DFT results

With DFT (PBEsol), we obtain for SiGe3O8 (P-4m2) (remark: doubtful: the cell and its end members may not have kept one structure) an energy of mixing ΔE_mix (reference states: SiO₂ and GeO₂, both in space group Fd3̄m) of 5.438 meV atom⁻¹.
With MACE-MPA-0 (machine-learned potential), we obtain for SiGeO4 (F-43m) an energy of mixing ΔE_mix (reference states: SiO₂ and GeO₂, both in space group Fd3̄m) of 2.545 meV atom⁻¹.